Simulation summary

second transition state in the aqueous cleavage of the Si-C bond of Si(OH)F2-CH3 (a cluster model of a low-k organosilicate) by OH⁻ with N(CH3)4⁺, 3 further explicit waters, etchant at 1 mol/L, its parts already together, associative path; at this point: Si-C breaks and H transfer / ωB97M-V/SMD//B3LYP-D4 / Wiberg bond order (WBO) of the silicon–carbon bond to the leaving group: 0.24 / IAO net charge q(Si) of the central atom: 1.97 e / net atomic charge of the leaving C from IAO population analysis: -0.96 e
first transition state in the aqueous cleavage of the Si-C bond of SiF3-CH2NH2 (a cluster model of a low-k film, as made or after a plasma) by acid hydrolysis with H3O⁺, 3 further explicit waters, etchant at 1 mol/L, associative path; at this point: 2 Si-O bonds form / ωB97M-V/SMD//B3LYP-D4 / Wiberg bond order (WBO) of the silicon–carbon bond to the leaving group: 0.75 / IAO net charge q(Si) of the central atom: 1.93 e / net atomic charge of the leaving C from IAO population analysis: -0.57 e
second intermediate in the aqueous cleavage of the Si-C bond of SiF3-C(SiH3)3 (a cluster model of SiC or SiCO) by F⁻, 3 further explicit waters, etchant at 1 mol/L, associative path; at this point: adduct / ωB97M-V/SMD//B3LYP-D4 / Wiberg bond order (WBO) of the silicon–carbon bond to the leaving group: 0.63 / IAO net charge q(Si) of the central atom: 1.89 e / net atomic charge of the leaving C from IAO population analysis: -1.43 e / Wiberg bond index (WBI) for the new Si-O bond: 0.35
intermediate in the aqueous oxidation of the Si-C bond of Si(OH)F2-CH2SiH3 (a cluster model of SiC or SiCO) by HO2⁻, 3 further explicit waters, etchant at 1 mol/L, multistep oxidation; at this point: adduct / ωB97M-V/SMD//B3LYP-D4 / Wiberg bond order (WBO) of the silicon–carbon bond to the leaving group: 0.72 / IAO net charge q(Si) of the central atom: 1.86 e / net atomic charge of the leaving C from IAO population analysis: -1.12 e
intermediate in the aqueous cleavage of the Si-C bond of Si(OH)2F-CH3 (a cluster model of a low-k organosilicate) by HF with H3O⁺, 3 further explicit waters, etchant at 1 mol/L, its parts already together, associative path; at this point: adduct / ωB97M-V/SMD//B3LYP-D4 / Wiberg bond order (WBO) of the silicon–carbon bond to the leaving group: 0.79 / IAO net charge q(Si) of the central atom: 1.88 e / net atomic charge of the leaving C from IAO population analysis: -0.93 e
first transition state in the aqueous cleavage of the Si-C bond of SiF3-C≡CH (a cluster model of a low-k film, as made or after a plasma) by acid hydrolysis with H3O⁺, 3 further explicit waters, etchant at 1 mol/L, associative path; at this point: Si-O forms and 2 H transfers / ωB97M-V/SMD//B3LYP-D4 / Wiberg bond order (WBO) of the silicon–carbon bond to the leaving group: 0.75 / IAO net charge q(Si) of the central atom: 1.94 e / net atomic charge of the leaving C from IAO population analysis: -0.51 e / bond order (Wiberg) of the nascent Si–O bond: 0.41
first intermediate in the aqueous cleavage of the Si-C bond of Si(OH)F2-CH3 (a cluster model of a low-k organosilicate) by F⁻ with NH4⁺, 3 further explicit waters, etchant at 1 mol/L, its parts already together, associative path; at this point: adduct / ωB97M-V/SMD//B3LYP-D4 / Wiberg bond order (WBO) of the silicon–carbon bond to the leaving group: 0.79 / IAO net charge q(Si) of the central atom: 1.89 e / net atomic charge of the leaving C from IAO population analysis: -0.93 e
intermediate in the aqueous cleavage of the Si-C bond of Si(OH)3-C6H5 (a cluster model of a low-k film, as made or after a plasma) by HF2⁻, 3 further explicit waters, etchant at 1 mol/L, associative path; at this point: adduct / ωB97M-V/SMD//B3LYP-D4 / Wiberg bond order (WBO) of the silicon–carbon bond to the leaving group: 0.72 / IAO net charge q(Si) of the central atom: 1.80 e / net atomic charge of the leaving C from IAO population analysis: -0.42 e / Wiberg bond index (WBI) for the new Si-F bond: 0.45